DFT results

Ga3AlN4 [R3m], neutral vacant Ga site (VGa) (site 3 of 3), 32-site supercell / TASK / total magnetic moment per cell: 3.002 μB / maximum local spin moment: 0.620 μB